Calculated properties

| Formula | Symmetry | Functional | Shear modulus (Hill average) [GPa] | Young's modulus (Hill average) [GPa] | Elastic constant C11 [GPa] | Elastic constant C12 [GPa] | Elastic constant C13 [GPa] | Elastic constant C33 [GPa] |
|---|---|---|---|---|---|---|---|---|
| CdZn4S5 | R3m | PET-OMAD-S (machine-learned potential) | 29.12 | 76.89 | 115.5 | 49.67 | 44.51 | 134.2 |